Relaxed structures from a DFT study of Co(acac)2 adsorbed on Si-terminated CoSi2(111) precovered with 8.1 H per nm²

They can include metastable forms and reference structures, such as a clean host or a free molecule. Learned potentials proposed many of the starting structures, and made any amorphous part.

A slab (C10Co49H26O4Si96), relaxed in rev-vdW-DF2 with the first 72 atoms held:
185
Lattice="13.1029 0 0 -6.5515 11.3475 0 0 0 27.5" pbc="T T F"
Si 4.368 0 6
Si 10.919 0 6
Si 1.092 1.891 6
Si 7.643 1.891 6
Si -2.184 3.783 6
Si 4.368 3.783 6
Si 1.092 5.674 6
Si 7.643 5.674 6
Si -2.184 7.565 6
Si 4.368 7.565 6
Si -5.46 9.456 6
Si 1.092 9.456 6
Co 2.184 0 6.772
Co 8.735 0 6.772
Co -1.092 1.891 6.772
Co 5.46 1.891 6.772
Co 2.184 3.783 6.772
Co 8.735 3.783 6.772
Co -1.092 5.674 6.772
Co 5.459 5.674 6.772
Co -4.368 7.565 6.772
Co 2.184 7.565 6.772
Co -1.092 9.456 6.772
Co 5.459 9.456 6.772
Si 0 0 7.544
Si 6.551 0 7.544
Si 3.276 1.891 7.544
Si 9.827 1.891 7.544
Si 0 3.783 7.544
Si 6.551 3.783 7.544
Si -3.276 5.674 7.544
Si 3.276 5.674 7.544
Si 0 7.565 7.544
Si 6.551 7.565 7.544
Si -3.276 9.456 7.544
Si 3.276 9.456 7.544
Si 2.184 0 9.088
Si 8.735 0 9.088
Si -1.092 1.891 9.088
Si 5.46 1.891 9.088
Si 2.184 3.783 9.088
Si 8.735 3.783 9.088
Si -1.092 5.674 9.088
Si 5.459 5.674 9.088
Si -4.368 7.565 9.088
Si 2.184 7.565 9.088
Si -1.092 9.456 9.088
Si 5.459 9.456 9.088
Co 0 0 9.861
Co 6.551 0 9.861
Co 3.276 1.891 9.861
Co 9.827 1.891 9.861
Co 0 3.783 9.861
Co 6.551 3.783 9.861
Co -3.276 5.674 9.861
Co 3.276 5.674 9.861
Co 0 7.565 9.861
Co 6.551 7.565 9.861
Co -3.276 9.456 9.861
Co 3.276 9.456 9.861
Si 4.368 0 10.633
Si 10.919 0 10.633
Si 1.092 1.891 10.633
Si 7.643 1.891 10.633
Si -2.184 3.783 10.633
Si 4.368 3.783 10.633
Si 1.092 5.674 10.633
Si 7.643 5.674 10.633
Si -2.184 7.565 10.633
Si 4.368 7.565 10.633
Si -5.46 9.456 10.633
Si 1.092 9.456 10.633
Si 6.554 0.007 12.181
Si 3.281 1.892 12.178
Si 9.83 1.886 12.183
Si 0.012 3.781 12.179
Si 6.558 3.78 12.176
Si -3.264 5.681 12.174
Si 3.272 5.664 12.178
Si -0.003 7.563 12.18
Si 6.559 7.568 12.17
Si -3.269 9.455 12.166
Si 3.27 9.464 12.173
Si -6.547 11.344 12.181
Co 4.371 0.005 12.943
Co -2.185 3.786 12.928
Co 7.661 5.685 12.938
Co 4.374 7.569 12.921
Co -5.455 9.452 12.945
Co 1.08 9.456 12.946
Co 10.925 0.001 12.964
Co 1.106 1.881 12.955
Co 7.652 1.886 12.964
Co 4.37 3.774 12.958
Co 1.091 5.683 12.963
Co -2.177 7.562 12.96
Si -1.084 1.894 13.692
Si 5.468 1.894 13.732
Si 2.182 3.783 13.731
Si 8.738 3.781 13.698
Si -1.089 5.666 13.721
Si 5.465 5.673 13.665
Si -4.359 7.574 13.73
Si 2.191 7.569 13.696
Si -1.097 9.46 13.713
Si 5.461 9.463 13.708
Si -4.364 11.342 13.712
Si 2.19 11.34 13.723
Si 4.366 0.035 15.218
Si 4.349 3.761 15.245
Si 10.874 3.755 15.208
Si 7.663 5.681 15.205
Si -2.143 7.539 15.239
Si 4.383 7.545 15.183
Si 1.048 9.412 15.232
Si 7.608 9.462 15.217
Si 10.966 0.033 15.283
Si 1.116 1.837 15.262
Si 7.676 1.877 15.27
Si 1.1 5.718 15.27
Co -1.087 1.928 16.007
Co 5.483 5.672 15.955
Co 2.214 7.578 16.042
Co 5.465 1.9 16.127
Co 2.171 3.791 16.096
Co 8.726 3.794 16.065
Co -1.123 5.651 16.082
Co 8.728 7.567 16.133
Co 5.442 9.43 16.062
Co -1.12 9.463 16.077
Co -4.362 11.296 16.067
Co 2.173 11.307 16.064
Si -0.005 3.773 16.515
Si 0.001 11.34 16.536
Si 3.292 5.692 16.616
Si 9.812 5.66 16.587
Si 6.529 7.523 16.598
Si 3.287 9.445 16.564
Si -3.278 9.456 16.588
Si 3.221 1.835 16.716
Si 6.575 3.806 16.656
Si 13.07 0.016 16.799
Si 9.826 1.883 16.802
Si 0.015 7.557 16.814
H -0.771 2.51 17.459
H 8.32 3.824 17.534
H -0.776 4.981 17.495
H -4.006 8.235 17.541
H 2.557 8.157 17.492
H 5.82 8.843 17.487
H -1.841 9.453 17.521
H -4.035 10.722 17.519
H 2.522 10.669 17.506
C 5.166 2.518 18.119
C 2.822 3.882 18.113
H 13.041 0.043 18.309
H 9.843 1.835 18.311
O 5.963 3.774 18.285
O 3.533 5.205 18.261
H 0.019 7.543 18.325
C 3.671 2.645 18.397
Co 5.396 5.581 18.636
H 6.849 1.42 18.969
H 1.057 4.831 18.971
H 5.27 0.581 19.098
C 5.772 1.56 19.14
H 1.093 3.042 19.123
C 1.704 3.959 19.142
O 7.116 5.792 19.244
O 4.763 7.186 19.264
H 3.417 2.213 19.38
H -3.439 6.682 19.39
H 4.592 9.98 19.407
C 7.581 6.827 19.858
C 5.459 8.086 19.874
C 6.831 7.976 20.141
H 5.633 1.979 20.155
H 2.147 4.056 20.152
C 9.018 6.712 20.283
C 4.691 9.311 20.281
H 3.679 9.03 20.601
H 7.322 8.799 20.66
H 9.17 5.766 20.823
H -3.775 7.553 20.916
H 5.199 9.866 21.078

A slab (C10Co49H26O4Si96, net moment 2.3 μB), relaxed in rev-vdW-DF2 with the first 72 atoms held:
185
Lattice="13.1029 0 0 -6.5515 11.3475 0 0 0 27.5" pbc="T T F"
Si 4.368 0 6
Si 10.919 0 6
Si 1.092 1.891 6
Si 7.643 1.891 6
Si -2.184 3.783 6
Si 4.368 3.783 6
Si 1.092 5.674 6
Si 7.643 5.674 6
Si -2.184 7.565 6
Si 4.368 7.565 6
Si -5.46 9.456 6
Si 1.092 9.456 6
Co 2.184 0 6.772
Co 8.735 0 6.772
Co -1.092 1.891 6.772
Co 5.46 1.891 6.772
Co 2.184 3.783 6.772
Co 8.735 3.783 6.772
Co -1.092 5.674 6.772
Co 5.459 5.674 6.772
Co -4.368 7.565 6.772
Co 2.184 7.565 6.772
Co -1.092 9.456 6.772
Co 5.459 9.456 6.772
Si 0 0 7.544
Si 6.551 0 7.544
Si 3.276 1.891 7.544
Si 9.827 1.891 7.544
Si 0 3.783 7.544
Si 6.551 3.783 7.544
Si -3.276 5.674 7.544
Si 3.276 5.674 7.544
Si 0 7.565 7.544
Si 6.551 7.565 7.544
Si -3.276 9.456 7.544
Si 3.276 9.456 7.544
Si 2.184 0 9.088
Si 8.735 0 9.088
Si -1.092 1.891 9.088
Si 5.46 1.891 9.088
Si 2.184 3.783 9.088
Si 8.735 3.783 9.088
Si -1.092 5.674 9.088
Si 5.459 5.674 9.088
Si -4.368 7.565 9.088
Si 2.184 7.565 9.088
Si -1.092 9.456 9.088
Si 5.459 9.456 9.088
Co 0 0 9.861
Co 6.551 0 9.861
Co 3.276 1.891 9.861
Co 9.827 1.891 9.861
Co 0 3.783 9.861
Co 6.551 3.783 9.861
Co -3.276 5.674 9.861
Co 3.276 5.674 9.861
Co 0 7.565 9.861
Co 6.551 7.565 9.861
Co -3.276 9.456 9.861
Co 3.276 9.456 9.861
Si 4.368 0 10.633
Si 10.919 0 10.633
Si 1.092 1.891 10.633
Si 7.643 1.891 10.633
Si -2.184 3.783 10.633
Si 4.368 3.783 10.633
Si 1.092 5.674 10.633
Si 7.643 5.674 10.633
Si -2.184 7.565 10.633
Si 4.368 7.565 10.633
Si -5.46 9.456 10.633
Si 1.092 9.456 10.633
Si 6.547 0.006 12.167
Si 3.282 1.894 12.174
Si 9.82 1.893 12.178
Si -0.006 3.789 12.172
Si 6.55 3.78 12.171
Si -3.272 5.68 12.165
Si 3.278 5.68 12.176
Si -0.002 7.558 12.18
Si 6.559 7.576 12.181
Si -3.268 9.454 12.181
Si 3.282 9.462 12.183
Si -6.549 11.344 12.184
Co 1.104 1.905 12.934
Co 4.37 3.779 12.95
Co 10.913 3.782 12.943
Co 7.641 5.673 12.93
Co 1.086 9.454 12.916
Co 4.363 0.006 12.953
Co 10.912 0.017 12.964
Co 7.645 1.896 12.955
Co 1.087 5.673 12.953
Co -2.178 7.568 12.964
Co 4.375 7.574 12.96
Co -5.439 9.453 12.967
Si 2.185 0.001 13.713
Si -1.087 1.897 13.697
Si 5.464 1.89 13.735
Si 2.187 3.802 13.716
Si 8.733 3.788 13.711
Si -1.098 5.676 13.731
Si 5.457 5.683 13.699
Si -4.36 7.557 13.718
Si 2.185 7.571 13.711
Si -1.091 9.456 13.713
Si 5.47 9.471 13.716
Si 2.178 11.335 13.708
Si 1.128 1.94 15.196
Si 7.69 1.877 15.228
Si 10.895 3.732 15.213
Si 4.373 3.765 15.219
Si 1.079 5.719 15.242
Si 7.609 5.654 15.194
Si 1.068 9.409 15.188
Si -2.216 11.312 15.232
Si 10.851 0.026 15.282
Si -2.156 7.599 15.269
Si 4.384 7.605 15.262
Si -5.422 9.398 15.281
Co -1.061 1.895 16.047
Co 5.433 5.653 16.042
Co 2.141 7.592 16.047
Co 2.133 11.289 16.049
Co 2.201 0.028 16.079
Co 5.462 1.874 16.127
Co 2.2 3.808 16.123
Co 8.708 3.767 16.089
Co -1.114 5.632 16.091
Co 8.729 7.495 16.059
Co -1.079 9.463 16.062
Co 5.496 9.533 16.064
Si 0.024 0.033 16.468
Si 3.276 1.911 16.607
Si 0.02 3.776 16.576
Si 6.531 3.78 16.586
Si 9.802 5.642 16.556
Si 0.001 11.324 16.577
Si 3.276 5.766 16.749
Si 6.516 7.558 16.7
Si 3.285 9.44 16.702
Si 9.831 1.838 16.796
Si -0.018 7.542 16.835
Si -3.289 9.431 16.8
H 1.425 0.032 17.485
H 5.858 1.201 17.541
H -0.701 2.483 17.498
H 2.574 4.362 17.546
H 9.085 4.394 17.514
H 5.747 5.028 17.5
H -1.878 5.589 17.491
H 9.071 6.895 17.51
H -0.742 10.069 17.493
H 1.476 11.274 17.506
C 5.274 9.396 18.173
H 9.863 1.822 18.306
O 3.835 9.206 18.313
H -3.331 9.401 18.318
Co 2.741 7.353 18.406
C 6.082 8.149 18.548
H 11.6 0.102 18.886
C -0.315 7.41 18.922
H 7.071 8.457 18.924
H -1.406 7.418 19.048
C 5.593 10.529 19.146
H 6.672 10.747 19.192
O 1.54 5.964 19.332
C 0.305 6.145 19.37
C 5.546 7.066 19.377
H 7.454 6.065 19.508
O 4.342 6.727 19.451
C 0.334 8.598 19.511
O 1.572 8.733 19.509
H -1.568 5.054 19.55
H -1.491 9.757 19.639
H -0.078 4.099 19.895
C -0.561 5.08 19.986
C 6.558 6.236 20.128
C -0.53 9.643 20.161
H 5.265 10.218 20.156
H 0.004 10.6 20.208
H 6.117 5.277 20.426
H 6.884 6.78 21.03
H -0.668 5.313 21.061
H -0.753 9.317 21.192

A slab (C10Co49H26O4Si96), relaxed in rev-vdW-DF2 with the first 72 atoms held:
185
Lattice="13.1029 0 0 -6.5515 11.3475 0 0 0 27.5" pbc="T T F"
Si 4.368 0 6
Si 10.919 0 6
Si 1.092 1.891 6
Si 7.643 1.891 6
Si -2.184 3.783 6
Si 4.368 3.783 6
Si 1.092 5.674 6
Si 7.643 5.674 6
Si -2.184 7.565 6
Si 4.368 7.565 6
Si -5.46 9.456 6
Si 1.092 9.456 6
Co 2.184 0 6.772
Co 8.735 0 6.772
Co -1.092 1.891 6.772
Co 5.46 1.891 6.772
Co 2.184 3.783 6.772
Co 8.735 3.783 6.772
Co -1.092 5.674 6.772
Co 5.459 5.674 6.772
Co -4.368 7.565 6.772
Co 2.184 7.565 6.772
Co -1.092 9.456 6.772
Co 5.459 9.456 6.772
Si 0 0 7.544
Si 6.551 0 7.544
Si 3.276 1.891 7.544
Si 9.827 1.891 7.544
Si 0 3.783 7.544
Si 6.551 3.783 7.544
Si -3.276 5.674 7.544
Si 3.276 5.674 7.544
Si 0 7.565 7.544
Si 6.551 7.565 7.544
Si -3.276 9.456 7.544
Si 3.276 9.456 7.544
Si 2.184 0 9.088
Si 8.735 0 9.088
Si -1.092 1.891 9.088
Si 5.46 1.891 9.088
Si 2.184 3.783 9.088
Si 8.735 3.783 9.088
Si -1.092 5.674 9.088
Si 5.459 5.674 9.088
Si -4.368 7.565 9.088
Si 2.184 7.565 9.088
Si -1.092 9.456 9.088
Si 5.459 9.456 9.088
Co 0 0 9.861
Co 6.551 0 9.861
Co 3.276 1.891 9.861
Co 9.827 1.891 9.861
Co 0 3.783 9.861
Co 6.551 3.783 9.861
Co -3.276 5.674 9.861
Co 3.276 5.674 9.861
Co 0 7.565 9.861
Co 6.551 7.565 9.861
Co -3.276 9.456 9.861
Co 3.276 9.456 9.861
Si 4.368 0 10.633
Si 10.919 0 10.633
Si 1.092 1.891 10.633
Si 7.643 1.891 10.633
Si -2.184 3.783 10.633
Si 4.368 3.783 10.633
Si 1.092 5.674 10.633
Si 7.643 5.674 10.633
Si -2.184 7.565 10.633
Si 4.368 7.565 10.633
Si -5.46 9.456 10.633
Si 1.092 9.456 10.633
Si 6.546 0.015 12.163
Si 3.285 1.891 12.177
Si 9.834 1.89 12.177
Si 0.001 3.775 12.179
Si 6.558 3.789 12.174
Si -3.265 5.676 12.166
Si 3.275 5.678 12.176
Si -0.007 7.565 12.177
Si 6.553 7.569 12.177
Si -3.271 9.455 12.177
Si 3.272 9.462 12.183
Si -6.546 11.341 12.181
Co 1.113 1.896 12.948
Co 7.659 1.9 12.943
Co 4.373 3.778 12.946
Co 1.079 5.673 12.938
Co 7.649 5.684 12.941
Co 1.073 9.464 12.923
Co 4.364 0.003 12.954
Co 10.916 0.01 12.96
Co 10.921 3.773 12.951
Co -2.179 7.571 12.968
Co 4.375 7.572 12.955
Co -5.446 9.441 12.96
Si -1.073 1.888 13.711
Si 5.472 1.895 13.713
Si 2.192 3.801 13.709
Si 8.738 3.791 13.709
Si -1.094 5.667 13.721
Si 5.455 5.676 13.699
Si -4.358 7.558 13.733
Si 2.175 7.57 13.685
Si -1.099 9.465 13.73
Si 5.462 9.465 13.721
Si -4.365 11.345 13.714
Si 2.181 11.341 13.706
Si 4.333 0.019 15.236
Si 1.182 1.933 15.232
Si 7.705 1.89 15.218
Si 4.367 3.724 15.236
Si 10.904 3.706 15.229
Si 1.063 5.706 15.237
Si 7.609 5.668 15.204
Si 4.367 7.586 15.247
Si 1.049 9.428 15.19
Si 7.635 9.39 15.249
Si 10.865 0.015 15.265
Si -2.146 7.574 15.251
Co 5.427 5.645 16.032
Co 2.1 7.591 15.987
Co -1.038 1.898 16.061
Co 5.501 1.86 16.061
Co 2.213 3.849 16.076
Co 8.713 3.79 16.083
Co -1.133 5.633 16.079
Co 8.726 7.533 16.128
Co -1.104 9.452 16.127
Co 5.481 9.525 16.095
Co -4.357 11.333 16.077
Co 2.15 11.301 16.054
Si 0.031 0.019 16.503
Si 0.039 3.791 16.557
Si 6.531 3.775 16.567
Si 9.802 5.648 16.573
Si -3.288 9.443 16.601
Si 3.248 9.411 16.62
Si 0.011 11.339 16.576
Si 6.494 7.542 16.715
Si 3.293 1.92 16.819
Si 9.84 1.868 16.793
Si 3.276 5.826 16.778
Si -0.002 7.525 16.826
H 1.445 0.002 17.497
H -0.648 1.27 17.482
H 5.852 1.255 17.508
H 2.607 4.348 17.504
H 9.08 4.388 17.517
H 5.73 4.995 17.49
H -1.883 5.567 17.497
H -0.703 10.121 17.526
H 1.489 11.295 17.507
H 9.096 6.871 17.552
O 3.739 8.957 18.216
C 5.182 9.26 18.17
H 3.282 1.912 18.329
H 9.867 1.86 18.304
Co 2.791 7.303 18.482
C 6.025 8.056 18.574
C -0.247 7.307 18.906
H 4.717 11.258 18.922
H 6.997 8.408 18.957
O 1.7 5.952 19.149
H -1.333 7.25 19.064
C 5.341 10.39 19.182
C 0.452 6.075 19.289
H 6.391 10.716 19.26
C 5.509 6.985 19.434
H -1.278 4.808 19.521
H 7.407 5.966 19.506
C 0.361 8.499 19.532
O 1.594 8.666 19.52
O 4.302 6.659 19.565
H -1.489 9.606 19.678
H 0.299 4.027 19.901
C -0.283 4.955 19.964
C 6.537 6.153 20.157
C -0.531 9.501 20.208
H 5.016 10.025 20.174
H -0.024 10.472 20.279
H 6.098 5.2 20.478
H -0.428 5.21 21.029
H 6.901 6.699 21.042
H -0.753 9.146 21.229

A slab (C10Co49H26O4Si96), relaxed in rev-vdW-DF2 with the first 72 atoms held:
185
Lattice="13.1029 0 0 -6.5515 11.3475 0 0 0 27.5" pbc="T T F"
Si 4.368 0 6
Si 10.919 0 6
Si 1.092 1.891 6
Si 7.643 1.891 6
Si -2.184 3.783 6
Si 4.368 3.783 6
Si 1.092 5.674 6
Si 7.643 5.674 6
Si -2.184 7.565 6
Si 4.368 7.565 6
Si -5.46 9.456 6
Si 1.092 9.456 6
Co 2.184 0 6.772
Co 8.735 0 6.772
Co -1.092 1.891 6.772
Co 5.46 1.891 6.772
Co 2.184 3.783 6.772
Co 8.735 3.783 6.772
Co -1.092 5.674 6.772
Co 5.459 5.674 6.772
Co -4.368 7.565 6.772
Co 2.184 7.565 6.772
Co -1.092 9.456 6.772
Co 5.459 9.456 6.772
Si 0 0 7.544
Si 6.551 0 7.544
Si 3.276 1.891 7.544
Si 9.827 1.891 7.544
Si 0 3.783 7.544
Si 6.551 3.783 7.544
Si -3.276 5.674 7.544
Si 3.276 5.674 7.544
Si 0 7.565 7.544
Si 6.551 7.565 7.544
Si -3.276 9.456 7.544
Si 3.276 9.456 7.544
Si 2.184 0 9.088
Si 8.735 0 9.088
Si -1.092 1.891 9.088
Si 5.46 1.891 9.088
Si 2.184 3.783 9.088
Si 8.735 3.783 9.088
Si -1.092 5.674 9.088
Si 5.459 5.674 9.088
Si -4.368 7.565 9.088
Si 2.184 7.565 9.088
Si -1.092 9.456 9.088
Si 5.459 9.456 9.088
Co 0 0 9.861
Co 6.551 0 9.861
Co 3.276 1.891 9.861
Co 9.827 1.891 9.861
Co 0 3.783 9.861
Co 6.551 3.783 9.861
Co -3.276 5.674 9.861
Co 3.276 5.674 9.861
Co 0 7.565 9.861
Co 6.551 7.565 9.861
Co -3.276 9.456 9.861
Co 3.276 9.456 9.861
Si 4.368 0 10.633
Si 10.919 0 10.633
Si 1.092 1.891 10.633
Si 7.643 1.891 10.633
Si -2.184 3.783 10.633
Si 4.368 3.783 10.633
Si 1.092 5.674 10.633
Si 7.643 5.674 10.633
Si -2.184 7.565 10.633
Si 4.368 7.565 10.633
Si -5.46 9.456 10.633
Si 1.092 9.456 10.633
Si 0.002 0 12.169
Si 6.548 0.01 12.166
Si 3.276 1.894 12.17
Si 9.829 1.898 12.166
Si 0.006 3.786 12.162
Si 6.553 3.791 12.163
Si -3.266 5.679 12.167
Si 3.278 5.677 12.172
Si 0.001 7.57 12.171
Si 6.557 7.569 12.171
Si -3.274 9.46 12.159
Si 3.277 9.46 12.163
Co 4.371 0.008 12.963
Co 10.924 0.012 12.957
Co 1.097 1.889 12.96
Co 7.647 1.894 12.958
Co -2.182 3.788 12.959
Co 4.363 3.788 12.956
Co 1.098 5.683 12.957
Co 7.657 5.686 12.956
Co -2.18 7.568 12.966
Co 4.375 7.564 12.952
Co -5.459 9.46 12.966
Co 1.085 9.468 12.952
Si 2.188 0 13.715
Si 8.739 0.004 13.704
Si -1.085 1.9 13.708
Si 5.458 1.908 13.714
Si 2.184 3.793 13.713
Si 8.736 3.791 13.706
Si -1.075 5.678 13.716
Si 5.465 5.676 13.705
Si -4.363 7.575 13.719
Si 2.194 7.574 13.704
Si -1.095 9.463 13.711
Si 5.455 9.453 13.711
Si 4.38 0.025 15.223
Si 10.933 0.028 15.215
Si 1.11 1.863 15.22
Si 7.658 1.863 15.214
Si 4.311 3.821 15.235
Si 10.891 3.782 15.216
Si 1.155 5.706 15.236
Si 7.665 5.707 15.219
Si -2.171 7.538 15.227
Si 4.374 7.496 15.234
Si 7.61 9.447 15.229
Si 1.055 9.463 15.209
Co 8.735 0 16.127
Co -1.087 1.896 16.137
Co 5.46 1.894 16.122
Co 2.168 3.787 16.107
Co 8.736 3.779 16.121
Co -1.083 5.668 16.123
Co 5.484 5.655 16.077
Co 2.193 7.587 16.081
Co -1.1 9.453 16.138
Co 5.446 9.454 16.104
Co -4.363 11.341 16.14
Co -4.368 7.572 16.153
Si 6.549 0.003 16.615
Si 3.278 1.907 16.605
Si 9.829 1.89 16.615
Si 0.004 3.784 16.584
Si 6.552 3.774 16.569
Si -3.27 5.671 16.615
Si 0.021 7.562 16.595
Si -3.275 9.455 16.612
Si 3.263 9.453 16.566
Si 6.546 11.34 16.608
Si 6.531 7.556 16.664
Si 3.296 5.692 16.91
H -0.698 2.564 17.545
H 5.825 2.573 17.531
H 1.412 3.781 17.51
H 7.957 3.76 17.521
H -0.71 5.003 17.529
H 5.84 4.977 17.475
H 2.509 8.254 17.499
H 4.67 9.462 17.494
H 2.566 10.669 17.531
H -3.978 8.236 17.566
H -1.862 9.454 17.555
H -3.975 10.679 17.556
H 1.74 1.5 19.172
H 8.227 5.642 19.227
Co 3.378 5.795 19.288
H -0.803 7.166 19.425
O 1.605 6.349 19.462
O 3.766 7.618 19.468
O 3.019 3.987 19.587
O 5.157 5.267 19.578
C 6.174 6.031 19.721
C 6.13 7.437 19.652
C 4.912 8.146 19.679
H 3.999 10.099 19.721
H 5.796 10.121 19.661
H 7.051 7.989 19.843
C 1.885 3.493 19.927
C 0.626 5.618 19.859
H 7.368 4.266 19.998
C 7.49 5.356 19.997
C 1.871 2.006 20.146
C 0.699 4.233 20.066
C 4.915 9.602 20.065
H -1.52 5.696 20.163
C -0.648 6.363 20.16
H -0.202 3.709 20.384
H 2.833 1.676 20.56
H 1.048 1.696 20.804
H 7.891 5.68 20.97
H -0.561 6.835 21.153
H 4.953 9.676 21.165

A slab (C10Co49H26O4Si96, net moment 1 μB), relaxed in rev-vdW-DF2 with the first 72 atoms held:
185
Lattice="13.1029 0 0 -6.5515 11.3475 0 0 0 32.5" pbc="T T F"
Si 4.368 0 6
Si 10.919 0 6
Si 1.092 1.891 6
Si 7.643 1.891 6
Si -2.184 3.783 6
Si 4.368 3.783 6
Si 1.092 5.674 6
Si 7.643 5.674 6
Si -2.184 7.565 6
Si 4.368 7.565 6
Si -5.46 9.456 6
Si 1.092 9.456 6
Co 2.184 0 6.772
Co 8.735 0 6.772
Co -1.092 1.891 6.772
Co 5.46 1.891 6.772
Co 2.184 3.783 6.772
Co 8.735 3.783 6.772
Co -1.092 5.674 6.772
Co 5.459 5.674 6.772
Co -4.368 7.565 6.772
Co 2.184 7.565 6.772
Co -1.092 9.456 6.772
Co 5.459 9.456 6.772
Si 0 0 7.544
Si 6.551 0 7.544
Si 3.276 1.891 7.544
Si 9.827 1.891 7.544
Si 0 3.783 7.544
Si 6.551 3.783 7.544
Si -3.276 5.674 7.544
Si 3.276 5.674 7.544
Si 0 7.565 7.544
Si 6.551 7.565 7.544
Si -3.276 9.456 7.544
Si 3.276 9.456 7.544
Si 2.184 0 9.088
Si 8.735 0 9.088
Si -1.092 1.891 9.088
Si 5.46 1.891 9.088
Si 2.184 3.783 9.088
Si 8.735 3.783 9.088
Si -1.092 5.674 9.088
Si 5.459 5.674 9.088
Si -4.368 7.565 9.088
Si 2.184 7.565 9.088
Si -1.092 9.456 9.088
Si 5.459 9.456 9.088
Co 0 0 9.861
Co 6.551 0 9.861
Co 3.276 1.891 9.861
Co 9.827 1.891 9.861
Co 0 3.783 9.861
Co 6.551 3.783 9.861
Co -3.276 5.674 9.861
Co 3.276 5.674 9.861
Co 0 7.565 9.861
Co 6.551 7.565 9.861
Co -3.276 9.456 9.861
Co 3.276 9.456 9.861
Si 4.368 0 10.633
Si 10.919 0 10.633
Si 1.092 1.891 10.633
Si 7.643 1.891 10.633
Si -2.184 3.783 10.633
Si 4.368 3.783 10.633
Si 1.092 5.674 10.633
Si 7.643 5.674 10.633
Si -2.184 7.565 10.633
Si 4.368 7.565 10.633
Si -5.46 9.456 10.633
Si 1.092 9.456 10.633
Si 0.003 0.005 12.167
Si 6.554 0.004 12.167
Si 3.278 1.895 12.166
Si 9.831 1.895 12.167
Si 0.003 3.787 12.159
Si 6.554 3.787 12.16
Si -3.273 5.678 12.166
Si 3.278 5.679 12.167
Si 0.003 7.57 12.166
Si 6.554 7.57 12.166
Si -3.273 9.46 12.159
Si 3.278 9.461 12.159
Co 4.373 0.009 12.963
Co 10.925 0.009 12.964
Co 1.098 1.893 12.963
Co 7.65 1.893 12.962
Co -2.185 3.789 12.963
Co 4.366 3.789 12.962
Co 1.097 5.683 12.964
Co 7.649 5.683 12.963
Co -2.178 7.567 12.963
Co 4.374 7.567 12.963
Co -5.461 9.462 12.964
Co 1.091 9.462 12.963
Si 2.189 0.002 13.71
Si 8.741 0.003 13.71
Si -1.086 1.902 13.709
Si 5.466 1.901 13.707
Si 2.183 3.789 13.709
Si 8.735 3.789 13.71
Si -1.086 5.677 13.71
Si 5.465 5.677 13.708
Si -4.362 7.575 13.709
Si 2.19 7.575 13.709
Si -1.092 9.462 13.71
Si 5.459 9.463 13.711
Si 4.383 0.026 15.223
Si 10.935 0.026 15.224
Si 1.109 1.866 15.223
Si 7.661 1.865 15.222
Si 4.337 3.783 15.221
Si 10.889 3.784 15.223
Si 1.106 5.7 15.223
Si 7.66 5.702 15.223
Si -2.168 7.539 15.224
Si 4.385 7.541 15.223
Si 1.062 9.457 15.223
Si 7.613 9.456 15.224
Co -1.086 1.899 16.132
Co 5.466 1.9 16.129
Co 2.177 3.783 16.134
Co 8.728 3.783 16.134
Co -1.088 5.667 16.134
Co 5.464 5.666 16.133
Co -4.363 7.572 16.132
Co 2.189 7.573 16.132
Co -1.1 9.456 16.134
Co 5.452 9.455 16.135
Co -4.363 11.34 16.134
Co 2.189 11.34 16.133
Si 0 0 16.615
Si 6.551 0 16.613
Si 3.278 1.891 16.615
Si 9.829 1.892 16.613
Si 0 3.783 16.609
Si 6.554 3.787 16.603
Si -3.277 5.674 16.619
Si 3.276 5.675 16.608
Si 0.001 7.564 16.615
Si 6.553 7.563 16.62
Si -3.276 9.456 16.61
Si 3.277 9.457 16.61
H -0.705 2.562 17.549
H 5.853 2.561 17.537
H 7.962 3.79 17.549
H 5.843 5.01 17.55
H -3.981 8.235 17.549
H 2.571 8.236 17.549
H -1.865 9.454 17.55
H -3.982 10.677 17.55
H 1.41 3.782 17.55
H -0.708 5.003 17.55
H 4.687 9.454 17.551
H 2.569 10.678 17.55
H 7.285 1.415 19.61
H 8.852 2.272 19.698
H 5.437 2.898 19.731
H 3.542 4.311 19.681
H 3.956 6.048 19.833
C 7.947 1.998 20.263
C 5.977 3.576 20.39
C 3.946 5.078 20.356
C 7.282 3.245 20.777
C 5.338 4.746 20.82
H 8.272 1.373 21.108
H 3.279 5.187 21.225
O 8.006 3.959 21.568
O 5.867 5.612 21.613
Co 7.54 5.545 22.371
O 9.22 5.49 23.109
O 7.078 7.135 23.161
H -1.309 5.896 23.431
H 6.827 9.724 23.558
C -3.346 6.367 23.884
C 7.811 7.861 23.933
C -1.942 6.048 24.317
C -3.985 7.536 24.313
C 7.152 9.122 24.42
H -1.937 5.103 24.881
H -1.513 6.841 24.939
H -3.445 8.218 24.967
H 6.248 8.866 24.992
H -5.283 9.719 25.05
